Crystal; Symmetry; System; Theory; Remark; Result; experiment
W3TaSe4Te4; P3m1, trigonal; substitutional antimony impurity at the tellurium site (site 2 of 4), 1-in-12 replacement; r2SCAN+rVV10; -; D(E) averaged from about 0.4 eV below to about 0.4 eV above EF 0.377 states/eV per atom; -
magnesium zinc oxide MgZnO2; P3m1, trigonal; (11-20)-oriented surface, film thickness 9.9 Å; GGA-PBE; -; "mean nearest-neighbour distance 1.950 angstrom; geometric slab thickness excluding atomic radii 8.320 angstrom; shortest interatomic distance d_min 1.888 angstrom"; -
Ge3Si3N8; Cc; Bi substituting for Ge (site 3 of 3), 1 in 6; GGA-PBEsol; doubtful: it includes the strain energy of another functional's geometry; ΔE_sub 4.73 eV; -
BiSi2NbO8; I-4m2, tetragonal; -; GGA-PBE; -; hole effective mass (harmonic mean over directions) 0.591 m_e; -
HfO2; P42/nmc; -; HSEsol; -; calculated energy gap 6.18 eV; HfO2 (phase not stated): band gap 6.0 eV (gate oxide)
SnSi2Ge3; P3m1, trigonal; neutral silicon monovacancy (site 2 of 2), vs. pure elements, 24 atoms/cell; WC; doubtful: it includes the strain energy of another functional's geometry; formation energy 2.15 eV; -
Lu; P63/mmc, hexagonal; (11-20)-oriented surface, film thickness 5.2 Å; PET-MAD-S 1.6 (machine-learned potential); -; surface energy per unit area 1.22 J m⁻²; -
Cd4S2TeSe; Pmm2; Cl substituting for Se, 1 in 4; PET-OMat-S (machine-learned potential); -; ΔE_sub -0.27 eV; -
CaMg4Hf; P-6m2; neutral Hf vacancy, 36-atom cell, from the pure elements; r²SCAN; doubtful: it includes the strain energy of another functional's geometry; formation energy 0.52 eV; -
1T-HfS2; P-3m1; -; r2SCAN+D3(BJ); -; cell volume per atom 22.2 Å^3/atom; -
SnZn2Li6Pt6Ge; Fmm2, orthorhombic; -; LDA; -; "D(E) averaged from about 0.4 eV below to about 0.4 eV above EF 0.394 states/eV per atom; Pt3Li3ZnSn–Pt3Li3ZnGe mixing energy (Pmm2 endmembers as reference) -0.112 meV atom⁻¹"; -
Ge3Si5; R3m; -; HSE06@PBE; -; "calculated widest band gap in the vicinity of the Fermi level 1.137 eV; calculated energy gap between occupied and unoccupied states 1.137 eV"; -
Hg2Zn3S5; R3m; -; PET-OMat-S (machine-learned potential); -; E_f -0.51 eV/atom; -
Mo2Se3Te; P3m1, trigonal; neutral molybdenum monovacancy (next to 3 Se and 3 Te), vs. pure elements, 24 atoms/cell; rev-vdW-DF2; -; formation energy 3.64 eV; -
Al6As5P; P31m; (10-10) surface, 18.1 Å film; r2SCAN+D3(BJ)-ATM; -; surface energy per unit area 0.91 J m⁻²; -
Mn-Bi compound MnBi; P63/mmc, hexagonal; (10-10)-oriented surface, film thickness 3.7 Å; GGA-PBEsol; -; "mean nearest-neighbour distance 2.753 angstrom; geometric slab thickness excluding atomic radii 2.132 angstrom; shortest interatomic distance d_min 2.753 angstrom"; -